Computed values

Task: estimate the r2SCAN+U shifted to the HSE06 gap result for Mn4Li8O11 [P1].
Answer: refractive index n (λ → ∞) 2.11, electronic part of the relative permittivity (εel) 4.47, refractive index n (λ = 589 nm) 2.20, Δn (long-wavelength limit) 0.147, birefringence at 589 nm 0.171 and Abbe value 17

Task: estimate the r²SCAN result for GaFeSc [Imma].
Answer: gallium electric field gradient (Vzz) 6.57 ×10²¹ V/m², EFG asymmetry parameter η at the Ga site 0.42, magnitude of the Ga quadrupole coupling constant 27.2 MHz and frequency of the uppermost Ga NQR line 14.0 MHz